According to DD-RSH-CAM, a C_O center in HfZrO4 [P-1, No. 2] (an ordered alloy, on the 2i site with 1 Hf + 2 Zr + 1 O neighbours at a mean 2.20 Å) has a nearest-neighbour C–O distance, charge state +6 of 1.26 Å, an off-center displacement of C (charge state +6) of 2.48 Å, a nearest-neighbour C–O distance, charge state +4 of 1.28 Å, an off-center displacement of C (charge state +4) of 1.14 Å, a nearest-neighbour C–O distance, charge state +3 of 1.36 Å and an off-center displacement of C (charge state +3) of 1.00 Å.